First-principles data

crystal & case & method & nearest Ir neighbour distance from the O solute [Å] & O solute charge from Bader analysis [e] & Voronoi volume V_V of solute O [Å3] \\
\hline
O at the Ir Σ3 (112)[1-10] symmetric tilt GB (fcc) & most stable site, one solute atom per 0.72 nm² & r²SCAN & 1.89 & -0.91 & 11.9 \\